{"formula": "L11 CuPt", "case": "at 3 GPa", "xc": "rev-vdW-DF2", "theoretical bandgap [eV]": 0.00}
{"formula": "TiBaF6", "sg": "R-3m", "case": "+1.2% uniaxial strain along [11-20]", "xc": "r2SCAN", "theoretical bandgap [eV]": 5.05}
{"formula": "Cr4MnCaSe8", "sg": "F-43m", "case": "-1% uniaxial strain along [111]", "xc": "PBEsol", "V/N [A^3/atom]": 22.0}
{"formula": "Lu2MgO4", "sg": "Imma", "xc": "BEEF-vdW", "theoretical bandgap [eV]": 3.70}